Calculated properties

formula & symmetry & case & theory & remark & result \\
\hline
Ni$_{5}$Al$_{3}$ & Cmmm & - & optB86b-vdW & - & density of states within about 0.4 eV of the Fermi level 0.452 states/eV per atom \\
(0001) Au$_{2}$Sn$_{3}$ surface & P6$_{3}$/mmc & slab thickness = 6.6 Å & SG4 & - & theoretical band gap 0.00 eV \\
CoNi4Al5 & C2/m & (100) surface, 11.7 Å film & DFT-r2SCAN & - & surface energy 2.13 J/m² \\
Rb2PdH2 & I4/mmm & (001) surface, 6.3 Å film & DFT-HSE06 & - & ionization potential 2.14 eV \\
Pd$_{4}$In$_{3}$Al & R3 & - & DFT-r2SCAN & - & density of states within about 0.4 eV of the Fermi level 0.284 states/eV per atom \\
HfGeO$_{4}$ & I4$_{1}$/amd & neutral O vacancy defect (VO), 36-atom host supercell, chemical potentials taken from the elemental phases & TM & doubtful: it includes the strain energy of another functional's geometry & defect formation energy 3.82 eV \\
(101) rutile WO$_{2}$ surface & - & slab thickness = 9.4 Å & DFT-PBEsol & - & surface energy 1.27 J/m² \\
(001) Ti$_{2}$Au surface & I4/mmm & slab thickness = 16.7 Å & DFT-PBEsol & - & work function 4.15 eV \\
Hf$_{5}$Ti$_{2}$C$_{7}$ & C2/m & substitutional Si impurity at the C site (SiC) (site 2 of 4), 1/21 substitution & SG4 & - & density of states within about 0.4 eV of the Fermi level 0.178 states/eV per atom \\
KMnCl$_{3}$ & P2$_{1}$/m & neutral K vacancy defect (VK), 30-atom host supercell, chemical potentials taken from the elemental phases & r2SCAN+rVV10 & not the ground state; doubtful: it includes the strain energy of another functional's geometry & defect formation energy 4.74 eV \\
WIr2Ga & - & (110) film, about 10 Å thick, with In for the outermost Ga & DFT-HSE06 & - & theoretical band gap 0.00 eV \\
(110) fluorite-type PtSn$_{2}$ surface & Fm-3m & slab thickness = 11.4 Å & DFT (LDA) & - & density of states within about 0.2 eV of the Fermi level 0.445 states/eV per atom \\